{"formula": "Au₅Ag", "sg": "P-62m, No. 189", "xc": "PET-OMAD-S (machine-learned potential)", "lowest optical phonon at the zone centre (negative if imaginary) [cm⁻¹]": 49.45}
{"formula": "Sn3GeS2Se6", "sg": "P3m1", "case": "+1.2% uniaxial strain along [1-100]", "xc": "rVV10", "lowest optical phonon at the zone centre (negative if imaginary) [cm⁻¹]": 16.01}
{"formula": "Cs₃As", "sg": "Fm-3m, No. 225", "xc": "PET-OMAD-S (machine-learned potential)", "lowest optical phonon at the zone centre (negative if imaginary) [cm⁻¹]": 51.59}
{"formula": "wolframite-type NiMoO₄", "case": "-2% biaxial strain in the (001) plane", "xc": "DFT (r2SCAN)", "remark": "not the ground state", "lowest optical phonon at the zone centre (negative if imaginary) [cm⁻¹]": 107.3}
{"formula": "Pb₂ZnO₃", "sg": "Immm, No. 71", "xc": "DFT (LDA)", "lowest optical phonon at the zone centre (negative if imaginary) [cm⁻¹]": -85.50}
{"formula": "ScSeCl", "sg": "Pmmn, No. 59", "xc": "HSE06+D3", "lowest optical phonon at the zone centre (negative if imaginary) [cm⁻¹]": 83.93}
{"formula": "KMg2Cd2Sb3", "sg": "R-3m", "xc": "DFT (r2SCAN)", "lowest optical phonon at the zone centre (negative if imaginary) [cm⁻¹]": 35.34}
{"formula": "Ni₂P", "sg": "Fm-3m, No. 225", "xc": "DFT-PBEsol", "lowest optical phonon at the zone centre (negative if imaginary) [cm⁻¹]": 240.3, "electron-phonon coupling constant λ": 0.347, "electrons' mean free path at 300 K [nm]": 8.253}
{"formula": "LaPdZnGe2", "sg": "I-4m2", "case": "-1% biaxial strain in the (110) plane", "xc": "PET-MAD-S 1.6 (machine-learned potential)", "lowest optical phonon at the zone centre (negative if imaginary) [cm⁻¹]": 28.29}
{"formula": "Bi₂O₂Te", "sg": "I4/mmm, No. 139", "case": "+3% uniaxial strain along [001], other dimensions held", "xc": "DFT-PBEsol", "lowest optical phonon at the zone centre (negative if imaginary) [cm⁻¹]": 42.31}
{"formula": "WSi₅C₆", "sg": "C222, No. 21", "xc": "PET-OMat-S (machine-learned potential)", "lowest optical phonon at the zone centre (negative if imaginary) [cm⁻¹]": 159.7}
{"formula": "AlSiS", "sg": "R-3m", "xc": "rVV10", "lowest optical phonon at the zone centre (negative if imaginary) [cm⁻¹]": 76.57, "mean lattice thermal conductivity at 300 K [W/(m K)]": 24.31, "lattice thermal conductivity across the c axis at 300 K [W/(m K)]": 34.68, "mean lattice thermal conductivity at 300 K with a single isotope of each element [W/(m K)]": 24.83}
{"formula": "AgFeS₂", "sg": "I-4, No. 82", "xc": "DFT (r2SCAN)", "lowest optical phonon at the zone centre (negative if imaginary) [cm⁻¹]": 40.42}
{"formula": "MgZn₃O₄", "sg": "P-43m, No. 215", "case": "at 4 GPa", "xc": "DFT-PBEsol", "lowest optical phonon at the zone centre (negative if imaginary) [cm⁻¹]": 121.0, "mean lattice thermal conductivity at 300 K [W/(m K)]": 32.02, "mean lattice thermal conductivity at 300 K with a single isotope of each element [W/(m K)]": 35.43}
{"formula": "Al2SeSBr2", "sg": "P-1", "case": "on the lattice of Al2SeSCl2", "xc": "r2SCAN+D3(BJ)", "lowest optical phonon at the zone centre (negative if imaginary) [cm⁻¹]": 50.85}
{"formula": "cubic perovskite SrFeO₃", "case": "+4.5% uniaxial strain along [001]", "xc": "MACE-MPA-0 (machine-learned potential)", "lowest optical phonon at the zone centre (negative if imaginary) [cm⁻¹]": 97.20}
{"formula": "Ba2SrPbSe4", "sg": "P2/m", "case": "+1.5% biaxial strain in the (001) plane", "xc": "DFT (r2SCAN)", "lowest optical phonon at the zone centre (negative if imaginary) [cm⁻¹]": 23.92, "mean electronic relative permittivity": 5.962, "long-wavelength refractive index (mean over directions)": 2.442}
{"formula": "MgPb₂Sn₂S₅", "sg": "Imm2, No. 44", "xc": "DFT (r2SCAN)", "lowest optical phonon at the zone centre (negative if imaginary) [cm⁻¹]": -117.5}
{"formula": "WMoSiGe₃", "sg": "Cm, No. 8", "case": "-0.5% uniaxial strain along [100]", "xc": "MACE-MPA-0 (machine-learned potential)", "lowest optical phonon at the zone centre (negative if imaginary) [cm⁻¹]": 123.3}
{"formula": "ScIn₃AlN₅", "sg": "R3m, No. 160", "case": "+1% uniaxial strain along [1-100]", "xc": "DFT (r2SCAN)", "lowest optical phonon at the zone centre (negative if imaginary) [cm⁻¹]": 54.95}
{"formula": "K2Li2SnSe4", "sg": "C2/m", "xc": "PET-OMat-S (machine-learned potential)", "lowest optical phonon at the zone centre (negative if imaginary) [cm⁻¹]": 59.51}
{"formula": "MgSnF₆", "sg": "Fm-3m, No. 225", "case": "at 4 GPa", "xc": "DFT (r2SCAN)", "lowest optical phonon at the zone centre (negative if imaginary) [cm⁻¹]": -88.60, "mean electronic relative permittivity": 1.891, "long-wavelength refractive index (mean over directions)": 1.375, "birefringence (extraordinary less ordinary index)": 0.000}
{"formula": "Zr4PdAu", "sg": "I422", "case": "on the lattice of Zr4PdCu", "xc": "DFT (r2SCAN)", "lowest optical phonon at the zone centre (negative if imaginary) [cm⁻¹]": 101.7}
{"formula": "CsNa₂LaI₆", "sg": "R3, No. 146", "xc": "DFT (r2SCAN)", "lowest optical phonon at the zone centre (negative if imaginary) [cm⁻¹]": 25.61, "mean electronic relative permittivity": 3.229, "long-wavelength refractive index (mean over directions)": 1.797, "birefringence (extraordinary less ordinary index)": -0.003}
{"formula": "ZrTiMoCu", "sg": "F-43m, No. 216", "xc": "DFT-PBEsol", "lowest optical phonon at the zone centre (negative if imaginary) [cm⁻¹]": 164.9, "electron-phonon coupling constant λ": 0.388, "electrons' mean free path at 300 K [nm]": 4.919}
{"formula": "LaIBr₂", "sg": "Cmc2₁, No. 36", "case": "+1% uniaxial strain along [100]", "xc": "r2SCAN+D3(BJ)", "lowest optical phonon at the zone centre (negative if imaginary) [cm⁻¹]": 48.15}
{"formula": "La4Al3GaO12", "sg": "P-1", "xc": "DFT (r2SCAN)", "lowest optical phonon at the zone centre (negative if imaginary) [cm⁻¹]": 32.98}
{"formula": "Al₂AsSb", "sg": "R3m, No. 160", "xc": "DFT-PBEsol", "lowest optical phonon at the zone centre (negative if imaginary) [cm⁻¹]": 56.21, "mean lattice thermal conductivity at 300 K [W/(m K)]": 33.89, "lattice thermal conductivity across the c axis at 300 K [W/(m K)]": 36.95, "lattice thermal conductivity along the c axis at 300 K [W/(m K)]": 27.75, "mean lattice thermal conductivity at 300 K with a single isotope of each element [W/(m K)]": 34.41}
{"formula": "Sr₂CuSn₃", "sg": "Cm, No. 8", "xc": "hybrid DFT (HSE06)", "lowest optical phonon at the zone centre (negative if imaginary) [cm⁻¹]": 48.02}
{"formula": "AlPdAu₆", "sg": "I4/mmm, No. 139", "case": "on the lattice of MgPdAu6", "xc": "DFT-PBEsol", "lowest optical phonon at the zone centre (negative if imaginary) [cm⁻¹]": 48.32}
{"formula": "AuSiP₂", "sg": "P-4m2, No. 115", "xc": "PET-OMat-S (machine-learned potential)", "lowest optical phonon at the zone centre (negative if imaginary) [cm⁻¹]": 90.11}
{"formula": "HfZr₂S₄Se₂", "sg": "P-3m1, No. 164", "xc": "BEEF-vdW", "lowest optical phonon at the zone centre (negative if imaginary) [cm⁻¹]": 12.97}